- sodium tetrathiotantalate in I4̄3m, no. 217: revTPSS effective mass of electrons 1.24 m_0
- Hf₃ZrO₈ (hafnium zirconium oxide) in P4̄2m, no. 111: MS2 effective mass of electrons 0.85 m_0
- thortveitite-type YPS: DFT (r2SCAN) effective mass of electrons 0.55 m_0
- yttrium sesquioxide in R3̄c, no. 167, +0.75% biaxial strain in the (0001) plane: DFT (PBEsol) effective mass of electrons 0.48 m_0
- ilmenite nickel titanium trioxide in R3̄, no. 148: AM05 effective mass of electrons 2.21 m_0
- BST 50/50 in P4/mmm, no. 123: DFT (PBE) effective mass of electrons 0.56 m_0
- GeSi4C5 in R3m: DFT (PBE) effective mass of electrons 0.37 m_0
- GeBi₂Te₄ in R3̄m, no. 166, at 4.5 GPa: DFT (r2SCAN) effective mass of electrons 0.05 m_0
- LiNaB₂O₄ in I4̄, no. 82, -3.6% uniaxial strain along [110]: SCAN effective mass of electrons 0.65 m_0
- Mg3Cd5S7Se in P3m1: optB88-vdW effective mass of electrons 0.17 m_0
- K2SiO3 in Cmc21: DFT (PBE) effective mass of electrons 0.47 m_0
- macedonite (lead(II) titanate), -1.6% uniaxial strain along [110]: DFT (PBEsol) (remark: doubtful) effective mass of electrons 0.85 m_0
- Al₂AsP in P3m1, no. 156: rSCAN effective mass of electrons 0.33 m_0
- HgZn₄S₅ (mercury zinc sulfide) in R3m, no. 160, +3.6% shear strain between [0001] and [11-20]: DFT (PBE) effective mass of electrons 0.14 m_0
- Sn₂Ge₂P₂IBr, two-dimensional crystal, -1.5% biaxial strain in its plane: DFT (PBE) effective mass of electrons 0.23 m_0
- AlGa₃O₆ (aluminum gallium oxide) in R3, no. 146, -1.5% biaxial strain in the (0001) plane: DFT (PBE) effective mass of electrons 0.27 m_0